Calculations on sodium lithium tungsten oxide (NaLiWO4) (I-4, no. 82) with HSE06 yield a mean atomic volume of 16.4 Å³/atom.